{"compound": "CdCo3S4", "space_group": "P-43m", "method": "r2SCAN", "volume [Å³/atom]": 19.8}